DFT results

HfPd₂Sn, slab cut parallel to the (110) plane, about 9 Å thick, with zirconium in place of the outermost hafnium; HSE06; density of states within about 0.2 eV of the Fermi energy 0.441 states/eV per atom
TiTa₂W₈, slab cut parallel to the (001) plane, thickness: approx. 14 Å, indexing: ordered cell, substitution: Mo for outermost W; r2SCAN; density of states within about 0.2 eV of the Fermi energy 0.707 states/eV per atom
Rh(0001) surface (No. 166), t_film = 19.6 Å; r²SCAN+SOC; density of states within about 0.2 eV of the Fermi energy 1.579 states/eV per atom
Pt₆Cu₅Al(010) surface (No. 65), t_film = 17.6 Å; PBEsol; density of states within about 0.2 eV of the Fermi energy 0.547 states/eV per atom
TiIr₂In(110) surface (No. 123), t_film = 4.2 Å; mBEEF; density of states within about 0.2 eV of the Fermi energy 0.794 states/eV per atom
HfTiN(11-20) surface (No. 156), t_film = 6.2 Å; r2SCAN; density of states within about 0.2 eV of the Fermi energy 0.704 states/eV per atom
NiGe(001) surface (No. 129), t_film = 19.2 Å; OFR2 (remark: doubtful); density of states within about 0.2 eV of the Fermi energy 0.493 states/eV per atom
HfCoSi(010) surface (No. 62), t_film = 3.8 Å; PBEsol; density of states within about 0.2 eV of the Fermi energy 1.014 states/eV per atom
Ta2Co3Cu3 (Cm), (010) surface, 7.2 Å film; r2SCAN; density of states within about 0.2 eV of the Fermi energy 0.619 states/eV per atom; spin polarization ratio near the Fermi energy -36.09 %; highest spin moment of any atom 1.660 μ_B
Pt₃Pd₂ (No. 139); HSEsol; density of states within about 0.2 eV of the Fermi energy 1.253 states/eV per atom
LaCuGe₂ (No. 63); r2SCAN; density of states within about 0.2 eV of the Fermi energy 0.259 states/eV per atom
CoAgAl₂(110) surface (No. 225), t_film = 6.4 Å; WC; density of states within about 0.2 eV of the Fermi energy 0.570 states/eV per atom